DFT results

Ca$_{4}$Ag$_{2}$BiSbS$_{8}$ (space group C2/m)
functional: r2SCAN meta-GGA
remark: doubtful
electron effective mass: 0.34 electron masses